First-principles data

Q: What does PBEsol give for Ar on Mo's site at the 1/2⟨111⟩ edge dislocation in Mo (space group Im-3m) (Burgers vector 1/2⟨111⟩, line along ⟨112⟩, glide plane (110), one defect per 7.7 Å of line)?
A: The distance from Ar to its nearest atom (at the core) is 2.61 Å, the Löwdin charge of Ar (at the core) is 0.34 e, the distance of its best site from the core's centre is 1.6 Å and the excess Voronoi volume of its best site in the clean core is 15.5 %.

Q: What does PBEsol give for Ar_Cu at the 60° 1/2⟨110⟩ dislocation in cubic Cu (space group Fm-3m) (slip vector 1/2⟨110⟩ on (111), line sense along ⟨110⟩, one defect per 7.6 Å of dislocation length)?
A: The distance from Ar to its nearest atom (in the bulk) is 2.59 Å and the Löwdin charge of Ar (in the bulk) is 0.20 e.